Q: What does rev-vdW-DF2 give for the band of the antisymmetric C-H stretch of CH3 bonded to N (the lower in wavenumber of 2 such; 2 modes per cell) at the reacting site before the step O-H* + (O)2Hf(C5H5)(NMe2)* → (O)3Hf(C5H5)* + HNMe2 (earlier: HfCp(NMe2)3 binds at O-H and loses NMe2 as HNMe2, then the grafted group loses NMe2 as HNMe2 to another O-H) on amorphous SiO$_{2}$ with 4.1 OH/nm² (1.5 nm² cell) (remark: one small patch, and a learned potential made the glass)?
A: The mean length of the stretching bonds is 1.108 Å.